DFT results

We ran MACE-MPA-0 (machine-learned potential) on Y6CP2S3 (space group C2/m, no. 12) (remark: without LO-TO splitting) and found that its maximum zone-center phonon frequency (no LO-TO splitting) is 387 1/cm. When V2RhCo (space group P4/mmm) is calculated with HISS (remark: without LO-TO splitting), the maximum zone-center phonon frequency (no LO-TO splitting) is 320 1/cm. When ordered Al0.6In0.4N (space group Immm, no. 71) is calculated with SevenNet-0 (machine-learned potential) (remark: without LO-TO splitting), the maximum zone-center phonon frequency (no LO-TO splitting) is 631 1/cm. We ran PBEsol on HfSeBr2 (space group R3m) (remark: doubtful: it relaxed to a cell whose proportions differ from the given one's by over 8%; without LO-TO splitting) and found that its maximum zone-center phonon frequency (no LO-TO splitting) is 299 1/cm. We ran MACE-MPA-0 (machine-learned potential) on Hf5Bi4 (space group I4/m, no. 87) (remark: without LO-TO splitting) and found that its maximum zone-center phonon frequency (no LO-TO splitting) is 107 1/cm. We ran MACE-MPA-0 (machine-learned potential) on YIr2GeP (space group I4mm, no. 107) (remark: without LO-TO splitting) and found that its maximum zone-center phonon frequency (no LO-TO splitting) is 361 1/cm. When Ir5Cu (space group P4/mmm) is calculated with SevenNet-l3i5 (machine-learned potential) (remark: without LO-TO splitting), the maximum zone-center phonon frequency (no LO-TO splitting) is 231 1/cm. When CBr3F (space group Pnma, no. 62) (at 6 GPa) is calculated with LDA (remark: without LO-TO splitting), the maximum zone-center phonon frequency (no LO-TO splitting) is 1025 1/cm. We ran PBEsol on NbRuCoAl (space group Pmmm, no. 47) (remark: without LO-TO splitting) and found that its maximum zone-center phonon frequency (no LO-TO splitting) is 373 1/cm. When Mn4C2PSe (space group P-6m2, no. 187) is calculated with PBEsol (remark: without LO-TO splitting), the maximum zone-center phonon frequency (no LO-TO splitting) is 607 1/cm. We ran PBEsol on Ag5Pd3 (space group P2/m) (remark: without LO-TO splitting) and found that its maximum zone-center phonon frequency (no LO-TO splitting) is 201 1/cm. When HfZn3Ga3 (space group R-3m, no. 166) is calculated with HSE06 (remark: without LO-TO splitting), the maximum zone-center phonon frequency (no LO-TO splitting) is 231 1/cm. We ran SevenNet-l3i5 (machine-learned potential) on ScAlTa2O8 (space group I-4, no. 82) (remark: without LO-TO splitting) and found that its maximum zone-center phonon frequency (no LO-TO splitting) is 790 1/cm. When Li3PSe4 (space group Pmn21, no. 31) is calculated with PET-OMAD-S (machine-learned potential) (remark: without LO-TO splitting), the maximum zone-center phonon frequency (no LO-TO splitting) is 444 1/cm. When Cu2PtAl3 (space group P4/mmm, no. 123) is calculated with EAM (force field) (remark: doubtful: it relaxed to a cell whose proportions differ from the given one's by over 8%; without LO-TO splitting), the maximum zone-center phonon frequency (no LO-TO splitting) is 288 1/cm. We ran SevenNet-l3i5 (machine-learned potential) on KAgO2 (space group C2/m, no. 12) (remark: without LO-TO splitting) and found that its maximum zone-center phonon frequency (no LO-TO splitting) is 531 1/cm.